| crystal | case | theory | remark | tilt of the tails from the surface normal [degrees] |
|---|---|---|---|---|
| bare AlN(10-10) | ordered monolayer of the phosphonic acid C6H6F9O3P (R-PO(OH)2 → RPO3H* + H*, R = 1H,1H,2H,2H-perfluorohexyl, H* on a surface anion), 2.16 molecules per nm², 1 per cell | rev-vdW-DF2 | this kind of calculation missed its lab check; such tilts were far too large; protons moved, so the layer isn't quite the equation's product | 69 |
| bare Ir(111) surface | ordered monolayer of the alkyne C10H18 (R-C≡CH → RCC* + ½ H2, R = octyl), grafting density 3.93 molecules/nm², 1 per simulation cell | rev-vdW-DF2 | this kind of calculation missed its lab check; such tilts were far too large | 47 |
| bare NiAl(110) surface | ordered monolayer of the thiol C12H26S (R-SH → RS* + ½ H2, R = dodecyl), grafting density 4.33 molecules/nm², 1 per simulation cell | rev-vdW-DF2 | this kind of calculation missed its lab check; such tilts were far too large | 44 |
| bare m-ZrO2(-111) surface | ordered monolayer of the carboxylic acid C12H24O2 (R-COOH → RCOO* + H*, R = undecyl, H* on a surface anion), grafting density 2.25 molecules/nm², 1 per simulation cell | rev-vdW-DF2 | this kind of calculation missed its lab check; such tilts were far too large | 68 |
| bare Co(0001) surface | ordered monolayer of the phosphonic acid C6H6F9O3P (R-PO(OH)2 → RPO3H* + ½ H2, R = 1H,1H,2H,2H-perfluorohexyl), grafting density 2.72 molecules/nm², 1 per simulation cell | rev-vdW-DF2 | this kind of calculation missed its lab check; such tilts were far too large | 42 |
| bare tetragonal SrTiO3(001), SrO-ended | ordered monolayer of the sulfonic acid C18H38O3S (R-SO3H → RSO3* + H*, R = octadecyl, H* on a surface anion), grafting density 3.3 molecules/nm², 1 per simulation cell | rev-vdW-DF2 | this kind of calculation missed its lab check; such tilts were far too large | 55 |
| bare Pt(111) surface | ordered monolayer of the phosphonic acid C11H25O3P (R-PO(OH)2 → RPO3H* + ½ H2, R = undecyl), grafting density 5 molecules/nm², 1 per simulation cell | rev-vdW-DF2 | this kind of calculation missed its lab check; such tilts were far too large; includes a rearrangement of the surface | 33 |